Calculated properties

| Crystal | Space group | System | Theory | Principal ¹³C hyperfine coupling constant of smallest magnitude [MHz] | Intermediate-magnitude principal value of the ¹³C hyperfine tensor [MHz] | Largest-magnitude principal component of the carbon-13 HFC tensor [MHz] | Part of the ¹³C hyperfine constant a_iso due to core-electron spin polarization [MHz] |
|---|---|---|---|---|---|---|---|
| 4H-SiC | P63mc | Mg on Si's site next to P on Si's site, 4H polytype, charge +1, spin 1, on the quasi-cubic site of Si and the quasi-cubic site of Si, about C1 symmetry, nucleus: C with 4 Si at 1.88 to 1.90 Å, 2.88 Å from the atom with the most spin | HSE06 hybrid DFT | 1.86 | 2.09 | 14.4 | -4.66 |
| C (carbon) | Fd3̄m | point defect Pt(C), charge +1, spin 1/2, about C3v symmetry, nucleus: C with 4 C at 1.50 to 1.56 Å and 1 Pt at 2.52 Å, 1.5 Å from the atom with the most spin, mean of 3 alike | HSE06 hybrid DFT | -16.6 | -19.3 | -20.1 | 2.03 |